r²SCAN run on (10-10)-oriented MgAl2B6 surface (space group #191), d_slab = 18.2 Å finished: density of states within about 0.2 eV of the Fermi level = 0.130 states/eV per atom
LDA run on Ir3Al4 (space group #166) finished: density of states within about 0.2 eV of the Fermi level = 0.425 states/eV per atom
HSE06 run on (10-10)-oriented Mg3Y3Au2Cu surface (space group #189), d_slab = 19.6 Å finished: density of states within about 0.2 eV of the Fermi level = 0.661 states/eV per atom
r²SCAN run on Hf3TiAs4 (space group P3m1), (11-20) surface, 7.4 Å film finished: density of states within about 0.2 eV of the Fermi level = 0.601 states/eV per atom
r²SCAN run on (100)-oriented Nb4N5 surface (space group #87), d_slab = 13.7 Å finished: density of states within about 0.2 eV of the Fermi level = 0.305 states/eV per atom
GGA-PBEsol run on (110)-oriented Y3RhPd2InSn2 surface (space group #38), d_slab = 5.3 Å finished: density of states within about 0.2 eV of the Fermi level = 0.801 states/eV per atom
r²SCAN run on Pd2Sn (space group P-62m), (10-10) surface, 12.8 Å film finished: density of states within about 0.2 eV of the Fermi level = 0.296 states/eV per atom
GGA-PBEsol run on MgHfZn, (100)-oriented film, ~8 Å thick finished: density of states within about 0.2 eV of the Fermi level = 0.716 states/eV per atom
GGA-PBEsol run on (001)-oriented TiCuSb surface (space group #139), d_slab = 20.1 Å finished: density of states within about 0.2 eV of the Fermi level = 0.663 states/eV per atom
GGA-PBEsol run on MnFeNiGa (space group F-43m), (110) surface, 8.0 Å film (remark: doubtful) finished: density of states within about 0.2 eV of the Fermi level = 0.869 states/eV per atom, spin polarisation near the Fermi level = 41.29 %, largest spin moment on one atom = 3.134 μB
HSE06 run on MgZr2Mo (space group #123) finished: density of states within about 0.2 eV of the Fermi level = 0.729 states/eV per atom, mean Fermi velocity = 3.872 10⁵ m/s
r²SCAN run on (100)-oriented BaFeRhAs2 surface (space group #119), d_slab = 4.0 Å (remark: doubtful) finished: density of states within about 0.2 eV of the Fermi level = 0.600 states/eV per atom, spin polarisation near the Fermi level = -33.10 %
r²SCAN run on Co3Pt4Ni2, (100) film, about 8 Å thick (on the ordered crystal's own axes) finished: density of states within about 0.2 eV of the Fermi level = 0.882 states/eV per atom, spin polarisation near the Fermi level = -59.09 %, largest spin moment on one atom = 2.179 μB
vdW-DF3-opt1 run on (0001)-oriented Mn surface (space group #194), d_slab = 9.9 Å finished: density of states within about 0.2 eV of the Fermi level = 1.156 states/eV per atom
GGA-PBEsol run on CoNi2B (space group Cmcm), (110) surface, 5.2 Å film finished: density of states within about 0.2 eV of the Fermi level = 1.014 states/eV per atom, spin polarisation near the Fermi level = -45.25 %, largest spin moment on one atom = 1.554 μB
optB88-vdW run on (100)-oriented VWRu surface (space group #129), d_slab = 6.1 Å finished: density of states within about 0.2 eV of the Fermi level = 1.179 states/eV per atom
rev-vdW-DF2 run on (100)-oriented YCoRuGe2 surface (space group #119), d_slab = 6.1 Å finished: density of states within about 0.2 eV of the Fermi level = 0.925 states/eV per atom
GGA-PBEsol run on (110)-oriented Cs2NbBr2I4 surface (space group #12), d_slab = 6.8 Å finished: density of states within about 0.2 eV of the Fermi level = 1.214 states/eV per atom
GGA-PBEsol run on V (space group #227) finished: density of states within about 0.2 eV of the Fermi level = 1.394 states/eV per atom
r²SCAN run on MgMnP (space group #129) finished: density of states within about 0.2 eV of the Fermi level = 0.320 states/eV per atom, spin polarisation near the Fermi level = 41.79 %, largest spin moment on one atom = 2.488 μB
r²SCAN run on (001)-oriented Ta4Nb surface (space group #87), d_slab = 11.5 Å finished: density of states within about 0.2 eV of the Fermi level = 0.984 states/eV per atom
HSE06 run on (110)-oriented MnFe3Ni surface (space group #107), d_slab = 7.9 Å finished: density of states within about 0.2 eV of the Fermi level = 0.232 states/eV per atom, spin polarisation near the Fermi level = -14.40 %, largest spin moment on one atom = 3.715 μB
HSE12 run on (11-20)-oriented LaAg2Sn surface (space group #194), d_slab = 11.9 Å finished: density of states within about 0.2 eV of the Fermi level = 0.502 states/eV per atom
HSE06 run on TiZn3 (space group P63/mmc), (0001) surface, 4.3 Å film finished: density of states within about 0.2 eV of the Fermi level = 0.452 states/eV per atom
HSE06 run on (100)-oriented TaPt2Ni surface (space group #59), d_slab = 4.4 Å finished: density of states within about 0.2 eV of the Fermi level = 0.613 states/eV per atom
HSE06 run on Pd2In3, (100)-oriented film, ≈11 Å thick, In → Sn substitution at the outermost In sites (remark: doubtful) finished: density of states within about 0.2 eV of the Fermi level = 0.230 states/eV per atom
r²SCAN run on (100)-oriented LaGe surface (space group #63), d_slab = 9.1 Å finished: density of states within about 0.2 eV of the Fermi level = 0.810 states/eV per atom
BLYP run on (100)-oriented Y2AuSi2 surface (space group #127), d_slab = 6.8 Å (remark: doubtful) finished: density of states within about 0.2 eV of the Fermi level = 0.567 states/eV per atom
GGA-PBEsol run on HfTiNbSn, (110)-oriented film, ~12 Å thick finished: density of states within about 0.2 eV of the Fermi level = 0.998 states/eV per atom
LDA run on HfTiSi, (101)-oriented film, with a thickness of about 10 Å, orientation given in the ordered crystal's own axes finished: density of states within about 0.2 eV of the Fermi level = 1.171 states/eV per atom
HSE06 run on HfPdCuSi2 (space group #119) finished: density of states within about 0.2 eV of the Fermi level = 0.204 states/eV per atom
HSE06 run on (100)-oriented CrAu8Ag2 surface (space group #2), d_slab = 9.8 Å (remark: not the ground state) finished: density of states within about 0.2 eV of the Fermi level = 0.280 states/eV per atom, spin polarisation near the Fermi level = -3.68 %, largest spin moment on one atom = 4.064 μB